Computed values

| Crystal | Symmetry | Method | Calculated lowest direct bandgap [eV] |
|---|---|---|---|
| InGaSbAs | Pmm2, No. 25 | HSE06 | 0.227 |